Simulation summary

## Ba3ZnRu2O9 (space group No. 164)
r²SCAN results
nearest neighbours (Ru–O): 1.91 Å
nearest neighbours (Zn–O): 2.11 Å
nearest neighbours (Ba–O): 2.84 Å

## Ti2GaB2 (space group No. 65)
r²SCAN results
nearest neighbours (B–B): 1.74 Å
nearest neighbours (Ti–B): 2.33 Å
nearest neighbours (Ga–B): 2.36 Å

## Ti2Ru3As2 (space group No. 160)
r²SCAN results
electrons per atom (filled shells, As 4p): 3.6
band centre from the valence band top (filled shells, As 4p): -4.98 eV

## Sc2Ti2BiSb (space group No. 107)
r²SCAN results
mean spins with what they induce (Ti): 1.72 μB

## Nb4ZnC2 (space group Cmcm)
r²SCAN results
unscreened plasma energy of free electrons: 3.08 eV
least unscreened plasma energy over polarisations: 1.82 eV
lowest plasmon: 20.61 eV
sunlight absorbed by an opaque piece: 45 %
daylight through a 10 nm film: 23 %
width of hyperbolic range: 0.00 eV

## BiNi2Te3 (space group No. 12)
r2SCAN+rVV10 results
electrons per atom (filled shells, Bi 6s): 1.9
band centre from the Fermi level (filled shells, Bi 6s): -11.12 eV
electrons per atom (filled shells, Bi 6p): 3.0
band centre from the Fermi level (filled shells, Bi 6p): -3.29 eV
electrons per atom (filled shells, Ni 3d): 8.9
band centre from the Fermi level (filled shells, Ni 3d): -2.43 eV

## AgIn5Te8 (space group P-42m)
r2SCAN+rVV10 results
electrons per atom (filled shells, Ag 4d): 9.9
band centre from the valence band top (filled shells, Ag 4d): -3.54 eV
electrons per atom (filled shells, In 5s): 1.1
band centre from the valence band top (filled shells, In 5s): -6.16 eV
electrons per atom (filled shells, In 5p): 1.7
electrons per atom (filled shells, Te 5s): 1.7

## PuCl3 (space group P63/m)
r2SCAN+U results
field gradient Vzz (Cl): -5.16 ×10²¹ V/m²
field gradient's asymmetry (Cl): 0.56
quadrupole coupling size (Cl): 10.2 MHz
highest NQR line (Cl): 5.36 MHz

## Sb6O13 (space group No. 11)
r²SCAN results
calculated least direct gap: 2.20 eV
calculated band gap with spin-orbit coupling: 2.13 eV

## KCoH3 (space group No. 194)
r²SCAN results
nearest neighbours (Co–H): 1.68 Å
nearest neighbours (K–H): 2.82 Å

## Ba2PmSbO6 (space group No. 225)
r²SCAN results
field gradient Vzz (Ba): 0.00 ×10²¹ V/m²
field gradient Vzz (Pm): 0.00 ×10²¹ V/m²
field gradient Vzz (Sb): 0.00 ×10²¹ V/m²
field gradient Vzz (O): 5.86 ×10²¹ V/m²
field gradient's asymmetry (O): 0.00
quadrupole coupling size (O): 3.63 MHz

## C6H20N2S6 (space group P2/c)
r2SCAN+rVV10 results
electrons per atom (filled shells, C 2p): 3.1
band centre from the valence band top (filled shells, C 2p): -6.50 eV
electrons per atom (filled shells, H 1s): 0.6
band centre from the valence band top (filled shells, H 1s): -6.33 eV
electrons per atom (filled shells, N 2p): 2.6
band centre from the valence band top (filled shells, N 2p): -7.73 eV